First-principles data

crystal & system & functional & remark & E$_{IS}$ relative to neutral DB + H$_2$O(g) [eV] \\
\hline
polar-face SiO$_2$/4H-SiC interface with a C adatom dangling bond over a second-layer C, backed by three Si & 0.5 Å into the amorphous SiO2 from interface 1, the Si face, (0001), of 4H-SiC against SiO2, total charge 0, reaction: among the atoms of C• + H2O, a step that breaks Si-C and O-H and forms C-H & RPBE & one path at one site in one model; the start is hardly a minimum; not checked against measurements & 0.70 \\
an As dangling bond (backed by three Ga) near the interface of HfO2 on GaAs(110) & 1.2 Å into the GaAs from interface 2, the lower (110) face of GaAs against HfO2, total charge 0, reaction: As• + H2O → As-OH + H & r2SCAN+rVV10 & one path at one site in one model; the released atom ends up bonded, not free; an end point may not be fully relaxed; the path dips below its start; not checked against measurements & -0.91 \\